DFT results

compound  case  method  remark  minimum W–W bond length [angstrom]  maximum bond distance r$_{max}$(W–W) [angstrom]  closest W–C contact distance to the adsorbate [angstrom]  longest surface–adsorbate W–C bond [angstrom]
pristine tungsten (110) substrate  surface W atom (bonded to 10 W, and to 2 C of the adsorbate; level with the adsorbate-free surface's top heavy atom) beside the adsorbed product of the step W(CO)6 → W(CO)5* + CO*, 0.88 nm⁻² coverage  r²SCAN+rVV10  the product may have lower forms  2.67  3.32  2.10  2.38